First-principles data

r2SCAN+rVV10 predicts that CO adsorbed on bare monoclinic WO3(001) (coverage 0.92 per nm², intact) has a total Bader charge summed over the adsorbate atoms, net of nuclear charge of 0.06 e and a vacuum energy level shift on adsorption of -0.24 eV.